{"formula": "rhombohedral Cr2Ni2C", "sg": "R-3m", "xc": "GGA-PBEsol", "volume [Å³/atom]": 10.0}